[MS-PBEl] monoclinic Co4Ni (No. 12): magnetization M = 1.56 μ_B/atom
[DFT-PBEsol] tetragonal CsCuF3(100) surface (No. 127), 9.7 Å film: magnetization M = 0.02 μ_B/atom
[DFT-PBEsol] Ru4Ni3, (100) surface slab, about 8 Å thick ({221} on the underlying cubic axes), with Fe for the outermost Ru: magnetization M = 0.50 μ_B/atom
[DFT-r2SCAN] RuRh3Co2 (P3m1), (11-20) surface, 6.6 Å film: magnetization M = 1.04 μ_B/atom
[DFT-r2SCAN] tetragonal Fe4Pd4Ni5(100) surface (No. 87), 14.0 Å film: magnetization M = 1.34 μ_B/atom
[DFT-r2SCAN] Ti3Pd3Ge2Si, (10-10) film, about 11 Å thick (on the ordered crystal's own axes), with Pt for the outermost Ge: magnetization M = 0.31 μ_B/atom
[DFT-HSE06] thortveitite-type Mn2As2O7(110) surface, 5.2 Å film (remark: not the ground state): magnetization M = 0.91 μ_B/atom
[DFT (LDA)] monoclinic MnCo2Se6 (No. 12): magnetization M = 0.31 μ_B/atom
[DFT-PBEsol] rhombohedral CsErS2(11-20) surface (No. 166), 4.0 Å film: magnetization M = 0.75 μ_B/atom
[vdW-DF2] tetragonal Co2B (No. 140): magnetization M = 0.63 μ_B/atom; vs experiment: saturation moment per atom = 0.507 μB (printed per 3d atom)
[DFT-HSE06] hexagonal FeCN2(11-20) surface (No. 194), 4.6 Å film (remark: not the ground state): magnetization M = 1.00 μ_B/atom
[DFT-r2SCAN] orthorhombic HfMoZr6O16 (No. 23): magnetization M = 0.08 μ_B/atom
[DFT (LDA)] tetragonal LiSr2RuO6(100) surface (No. 87), 8.2 Å film: magnetization M = 0.07 μ_B/atom
[DFT-PBEsol] trigonal Ba4Ir2O9 (No. 164): magnetization M = 0.25 μ_B/atom
[HISS] orthorhombic V2WSi6(001) surface (No. 21), 12.7 Å film: magnetization M = 0.44 μ_B/atom
[vdW-DF2] W2Co3Pt4 (C2/m), (110) surface, 10.3 Å film: magnetization M = 0.26 μ_B/atom
[DFT (LDA)] trigonal Mn2Ga2Se5 (No. 164) (remark: not the ground state): magnetization M = 1.05 μ_B/atom
[DFT-HSE06] Mn2Rh3Si (Cmmm), (010) surface, 18.9 Å film: magnetization M = 1.61 μ_B/atom
[PBEsol+SOC] monoclinic Fe4RuCo4Ni (No. 6) (remark: doubtful): magnetization M = 1.84 μ_B/atom
[DFT-PBEsol] cubic Mn3CoSe4 (No. 215) (remark: not the ground state; doubtful): magnetization M = 1.49 μ_B/atom
[DFT-HSE06] SrMoF6 (I4/m), (110) surface, 4.3 Å film: magnetization M = 0.25 μ_B/atom
[DFT (LDA)] TlCuBiCl6 (C2), (100) surface, 13.8 Å film: magnetization M = 0.00 μ_B/atom
[r2SCAN+rVV10] tetragonal CaCo2P2(100) surface (No. 139), 7.6 Å film: magnetization M = 0.00 μ_B/atom
[DFT-PBEsol] triclinic FePdNi3 (No. 2): magnetization M = 1.00 μ_B/atom